Computed values

| formula | space group | case | theory | remark | result |
|---|---|---|---|---|---|
| tin titanium selenide SnTiSe4 | P-42c, tetragonal | - | revTPSS | - | formation energy -0.57 eV atom⁻¹ |
| manganese copper iridium silicide Mn3Cu2IrSi6 | C2/m, monoclinic | - | r2SCAN | - | formation energy -0.02 eV atom⁻¹ |
| BiAs2GaSe2Te4 | Pm, monoclinic | - | r²SCAN+rVV10 | - | formation energy -0.12 eV atom⁻¹ |
| PoSe2 | R-3m, rhombohedral | - | r²SCAN+rVV10 | - | length of lattice vector a 4.053 Å; c-axis length 37.32 Å; density 6.887 g/cm³; mean distance to the closest neighbouring atom 2.886 Å; shortest Se nearest-neighbour distance 2.885 Å; longest Se–neighbour distance in the first coordination sphere 2.886 Å |
| Rb2VSeCl5 | I4mm | on the lattice of Rb2NbSeCl5 | PBEsol | - | lowest photon energy hν with α ≥ 10 μm⁻¹ 1.503 eV; reflectance R at λ = 589 nm 34.53 %; refractive index at 589 nm 1.835; 589 nm extinction coefficient 1.782; refractive index at 193 nm 1.507; 193 nm extinction coefficient 0.312 |
| MgB2GeO6 | R-3 | - | PET-MAD-S 1.6 (machine-learned potential) | - | V/N 8.7 Å³ per atom |
| Nb-V-Mo compound Nb2V3Mo | R-3m, rhombohedral | -2% biaxial strain in the (0001) plane | LDA (VWN) | doubtful: the average over energy may be far from the value at the Fermi level itself, and can even change the other way | DOS near EF (about ±0.2 eV) 0.777 states/eV per atom |
| Ga6AlAs6Sb | R3m, rhombohedral | - | HSE06 | - | calculated VBM–CBM gap 0.52 eV |
| BaSi7P10 | P1, triclinic | +1.6% biaxial strain in the (001) plane, other dimensions held | PBEsol | - | E(ε) − E(0) 4.464 meV/atom; ⟨σ∥⟩ (tension positive) 2.229 GPa |
| scandium aluminum tantalum oxide ScAlTa2O8 | P2, monoclinic | - | PBEsol | - | lowest photon energy hν with α ≥ 10 μm⁻¹ 4.251 eV; reflectance R at λ = 589 nm 16.66 %; refractive index at 589 nm 2.379; 589 nm extinction coefficient 0.000; refractive index at 193 nm 1.905; 193 nm extinction coefficient 1.448 |
| ScS2 | P21/c | on the lattice of YS2 | PBEsol | - | calculated VBM–CBM gap 0.59 eV |
| yttrium bismuth sulfide Y2BiS2 | I4/mmm, tetragonal | - | rMS-RPBEl | - | V/N 28.8 Å³ per atom |
| C7H10O5 | P1, triclinic | - | r²SCAN+rVV10 | doubtful | length of lattice vector a 5.028 Å; c-axis length 7.273 Å |
| strontium calcium ruthenium oxide SrCaRu2O6 | P4/mmm, tetragonal | - | HSE06 | - | max. atomic spin moment ms 1.636 μB |
| C4H5IN2O | P-1, triclinic | - | HISS+SOC | - | calculated VBM–CBM gap 5.22 eV |
| tantalum nickel boride TaNi2B4 | Immm, orthorhombic | - | SevenNet-0 (machine-learned potential) | - | B0 245 GPa |